crystal & case & theory & remark & result \\
\hline
O-site vacancy in 1:1 In:Zn amorphous oxide (cation atomic ratio) & model 7 (162 atoms/cell), Fermi level at E$_C$, reservoir ½O$_2$ & HSE06 (relaxed in HSE06) & a learned potential made the glass; not checked against measurements; corrected for the glass's own relaxation & formation plus migration energy for long-range diffusion, from the lowest-energy site, charge state +2 2.81 eV \\
O-site vacancy in 1:2 Ga:Zn amorphous oxide (cation atomic ratio) & model 4 (156 atoms/cell), Fermi level at E$_C$, reservoir ½O$_2$ & HSE06 & a learned potential made the glass; not checked against measurements & formation plus migration energy for long-range diffusion, from the lowest-energy site, charge state +2 4.82 eV \\
interstitial H in amorphous In-Zn oxide (In:Zn = 1:5) & 150-atom sample no. 6, Fermi level at the conduction band minimum, against ½H2 & r2SCAN & a learned potential made the glass; the activation energy is too high, to judge by measurements & formation plus migration energy for long-range diffusion, from the lowest-energy site, charge state +1 -0.22 eV \\
V_O in amorphous In-Ga-Zn-O (In:Ga:Zn = 1:4:1 at. ratio) & model 3 (174 atoms/cell), Fermi level at E$_C$, reservoir ½O$_2$ & HSE06 & a learned potential made the glass; not checked against measurements & formation plus migration energy for long-range diffusion, from the lowest-energy site, charge state +2 4.41 eV \\